formula; case; functional; ∠(Br–Sn–C)_max [°]
gaseous SnMeBr3⁻; doublet, anion of: tribromo(methyl)tin; ωB97X-D3(BJ); 96